Calculated properties

crystal	case	functional	remark	activation energy from the adsorbed state [eV]	apparent activation energy (TS relative to the separated reactants) [eV]	backward barrier from the adsorbed products [eV]	overall activation energy, largest rise from any state to a later one, with desorption included [eV]
hydroxylated α-cristobalite SiO2(101) with 4.9 single silanols per nm²	reaction O-Mn(iPr-amd)* + H2O + H2O → O-Mn(OH)* + HiPr-amd + H2O (co-reactant's ligand exchange; following O-H* + Mn(iPr-amd)2 → O-Mn(iPr-amd)* + HiPr-amd; the grafted Mn is bonded to one O and one OH of the surface; iPr-amd = N,N'-diisopropylacetamidinato), 1.63 nm² supercell	rev-vdW-DF2//r²SCAN+rVV10	r2SCAN+rVV10 missed its lab check on barriers; a barrierless path may exist; a lower path may exist	0.44	-0.69	0.64	1.92